Computed values

According to HSE06, Sr$_{3}$LaZnRuO$_{8}$ (Amm2, #38) has a computed E$_{g}$ (direct) of 2.64 eV.

According to r2SCAN+rVV10, WO(P$_{2}$O$_{7}$) (C2/m, #12) has a volume per atom of 12.1 Å³/atom.